First-principles data

[PBEsol ΔSCF on r²SCAN+rVV10 geometries] Mo(110) surface with a 1/2 ML (2×1) oxygen overlayer in threefold sites, surface Mo atom (bonded to O and 10 Mo, and to C of the adsorbate; 1.0 Å below the adsorbate-free surface's top heavy atom; one of 2 alike) beside reacted W(CO)6 (split into C5O5W (on Mo and O) and CO (on Mo)), adsorbate coverage of 0.89 per nm² (remark: its lab check passed, but had no case like this; other products may be lower): Mo 3d5/2 XPS peak position on a Fermi-referenced binding-energy scale calibrated with one measured line = 228.00 eV, binding energy offset of the molybdenum 3d5/2 photoemission peak from the substrate's own peak = 0.11 eV